First-principles data

* Sr2MgCu3As4 [P-4m2]: DFT (r2SCAN) plasma frequency 4.35 eV, rms Fermi velocity 9.76 ×10⁵ m/s, resistivity times mean free path 28.8 ×10⁻¹⁶ Ω m², lowest plasma frequency 0.59 eV, highest plasma frequency 5.32 eV, resistivity times mean free path along best axis 19.5 ×10⁻¹⁶ Ω m²
* Ag2PbOsCl8 [No. 10]: r2SCAN+rVV10 nearest neighbours (Os–Cl) 2.31 Å, nearest neighbours (Ag–Cl) 2.63 Å, nearest neighbours (Pb–Cl) 2.87 Å
* Ba2LaInTe4 [No. 10]: r2SCAN+rVV10 band centre from the valence band top (filled shells, In 5s) -3.29 eV, electrons per atom (filled shells, In 5p) 1.2, electrons per atom (filled shells, Te 5s) 1.8, band centre from the valence band top (filled shells, Te 5s) -10.86 eV, electrons per atom (filled shells, Te 5p) 4.9, band centre from the valence band top (filled shells, Te 5p) -2.49 eV
* C3H16F7N [P63]: r2SCAN+rVV10 gap slope with pressure -70.0 meV/GPa, computed gap slope with log volume 0.85 eV, computed least direct gap slope with log volume 0.89 eV, hydrostatic bulk modulus 12.2 GPa
* MnH2C6O4S [No. 15]: r2SCAN+rVV10 hole mass (at 16° from the normal to the ab plane) 17 m_e
* Ti2Sn3O10 [No. 35]: DFT (r2SCAN) electron mass (along a) 1.6 m_e, electron mass (along b) 1.8 m_e, electron mass (along c) 3.5 m_e
* Ti3SnC2 MAX phase: DFT (r2SCAN) states at the Fermi level per eV per atom of its element (Ti 3d) 0.56, states at the Fermi level per eV per atom of its element (Sn 5s) 0.015, states at the Fermi level per eV per atom of its element (Sn 5p) 0.14, states at the Fermi level per eV per atom of its element (C 2p) 0.043
* Ti2CrB2 [No. 127]: DFT (r2SCAN) elastic constant (C11) 449 GPa, elastic constant (C12) 101 GPa, elastic constant (C13) 104 GPa, elastic constant (C33) 372 GPa, elastic constant (C44) 204 GPa, elastic constant (C66) 182 GPa
* Cr5Te2Se6 [No. 12]: DFT (r2SCAN) electrons per atom (filled shells, Se 4p) 4.6, band centre from the Fermi level (filled shells, Se 4p) -3.12 eV
* Ti2NbAuN [No. 123]: DFT (r2SCAN) volume 14.4 Å³ per atom
* Rb2CaThS4 [No. 10]: r2SCAN+rVV10 electrons per atom (filled shells, Rb 4p) 6.0, band centre from the valence band top (filled shells, Rb 4p) -10.01 eV, electrons per atom (filled shells, Th 6d) 2.3, electrons per atom (filled shells, Th 5f) 0.6, band centre from the valence band top (filled shells, Th 5f) -0.87 eV, electrons per atom (filled shells, S 3p) 5.0
* Mg3IrZn8 [No. 160], Ir-193 Moessbauer spectrometry: DFT (r2SCAN) isomer shift against Ir metal (Ir) -1.60 mm/s
* SrLa2SnC [No. 123]: DFT (r2SCAN) band centre from the Fermi level (filled shells, Sn 5p) -1.31 eV, electrons per atom (filled shells, C 2p) 3.4, band centre from the Fermi level (filled shells, C 2p) -1.43 eV
* ScMgZn3 [No. 63]: DFT (r2SCAN) bulk modulus 72 GPa
* Tb5Rh4Ge10 [No. 127]: DFT (r2SCAN) mean Bader basin volume (Tb) 17.0 Å³, mean Bader basin volume (Rh) 19.7 Å³, mean Bader basin volume (Ge) 19.8 Å³
* RbSeF6 [No. 166]: hybrid DFT (HSE06) sizes of the largest moments within atomic spheres (Se) 0.16 μB, sizes of the largest moments within atomic spheres (F) 0.13 μB